Calculated properties

Formula	Symmetry	Theory	Result
WIr$_7$	Fm-3m	DFT-r2SCAN	cell volume per atom 14.3 A^3/atom
LiTeOF$_5$ (lithium pentafluoroorthotellurate)	P1	r2SCAN+rVV10	net spin moment 0.00 μB per atom
RuSbAs	Pmn2$_1$	r2SCAN+rVV10	heat of formation -0.36 eV/atom
K6YZr4Se10	P-1	r2SCAN+rVV10	heat of formation -1.52 eV/atom